formula  space group  case  functional  surface energy per unit area [J/m^2]
D022 niobium trialuminide  I4/mmm  (112) surface plane  DFT-r2SCAN  1.82